formula & space group & system & theory & remark & maximum zone-center phonon frequency (no LO-TO splitting) [1/cm] \\
\hline
trigonal LaPtI & P-3m1, #164 & +2.25% isotropic strain within the (0001) plane & HSE06+D3 & without LO-TO splitting & 164 \\
Pb3Sn2SeTe4 & I4mm & at 1.5 GPa & DFT-PBEsol & without LO-TO splitting & 125 \\
trigonal TaNbCN & P-3m1, #164 & - & DFT-PBEsol & without LO-TO splitting & 648 \\
orthorhombic Be2Zn3Se4Te & Imm2, #44 & - & DFT-PBEsol & without LO-TO splitting & 527 \\
monoclinic In2TeSe & Cm, #8 & - & rVV10 & doubtful: it relaxed to a cell whose proportions differ from the given one's by over 8%; without LO-TO splitting & 187 \\
rhombohedral Pb3CdS2Se2 & R3m, #160 & under uniaxial strain of -4.5% in the [11-20] direction, other dimensions fixed & DFT-PBEsol & without LO-TO splitting & 247 \\
rhombohedral TiNb2Si2C5 & R3m, #160 & - & PET-OMat-S (machine-learned potential) & without LO-TO splitting & 760 \\
orthorhombic dicalcium silicate (Ca2SiO4) & Pbam, #55 & - & SevenNet-0 (machine-learned potential) & without LO-TO splitting & 849 \\
L12 MnNi3 & Pm-3m & +0.8% biaxial strain in the (001) plane & MACE-MPA-0 (machine-learned potential) & without LO-TO splitting & 263 \\
tetragonal Cu8Co & I4/mmm, #139 & - & DFT (r2SCAN) & without LO-TO splitting & 241 \\
monoclinic Pb3ZnS3Te & Pm, #6 & - & DFT-PBEsol & without LO-TO splitting & 266 \\
rhombohedral InGa6N7 & R3m, #160 & - & DFT (r2SCAN) & without LO-TO splitting & 743 \\